Computed values

| crystal | symmetry | case | method | remark | result |
|---|---|---|---|---|---|
| LiDySe<sub>2</sub> | R-3m | - | DFT (PBE) | - | total magnetic moment per atom 1.25 μ_B/atom |
| Pt<sub>3</sub>S<sub>2</sub>Se<sub>4</sub> | C2/m | uniaxially strained by -2.4% along [010] | DFT-LDA | - | near-Fermi-level density of states (DOS, window half-width ≈ 0.2 eV) 0.157 states/eV per atom |
| Na<sub>3</sub>Cr<sub>3</sub>GeO<sub>8</sub> | P2/m | uniaxially strained by +2% along [010] | PW91 | - | maximum local spin moment 2.670 μ_B |
| SrCr<sub>2</sub>As<sub>2</sub> | I4/mmm | under uniaxial strain of +3.6% in the [001] direction, other dimensions fixed | r2SCAN meta-GGA | doubtful: it relaxed to a cell whose proportions differ from the given one's by over 8% | total magnetic moment per atom 0.00 μ_B/atom |
| MnCo<sub>2</sub> | P-3m1 | - | DFT (PBE) | - | density of states at the Fermi energy 1.664 states/eV per atom; avg. Fermi velocity v<sub>F</sub> 2.747 10⁵ m/s |
| FeMnPtNi | Pmmm | - | DFT (PBEsol) | not the ground state | density ρ 12.47 g/cm^3; average nearest-neighbor distance 2.566 Å; unit-cell edge length a 3.628 Å; length of lattice vector b 3.630 Å; c lattice constant 3.686 Å; mean distance d<sub>avg</sub> of the 12 nearest atoms from the Mn site 2.580 Å |
| CuZnInSb<sub>2</sub> | Pmmm | - | DFT (PBEsol) | doubtful | density of states at the Fermi energy 0.457 states/eV per atom |
| AuGaSSe | - | sheet | HSEsol | doubtful: this k-mesh is coarse for a metal | work function Φ 5.64 eV |
| YAl<sub>3</sub>O<sub>6</sub> | R3 | uniaxially strained by +0.8% along [0001] | r2SCAN meta-GGA | - | mean transverse strain ε<sub>trans</sub> -0.139 % |
| K<sub>5</sub>AgS<sub>3</sub> | P-62m | (0001) biaxial strain, ε = -3% | DFT-LDA | - | strain energy 14.21 meV per atom; average in-plane stress (tensile positive) -2.788 GPa |
| NbVO4 | Cmmm | +0.75% biaxial strain in the (001) plane | DFT (PBEsol) | not the ground state | unit-cell edge length a 6.600 Å; length of lattice vector b 6.686 Å; c lattice constant 2.941 Å; density ρ 5.319 g/cm^3; average nearest-neighbor distance 1.971 Å; shortest center-to-vertex distance in the O coordination polyhedron 1.959 Å |
| HfZrO4 | Pc | - | DFT (PBE) | - | mean atomic volume 11.8 A^3/atom |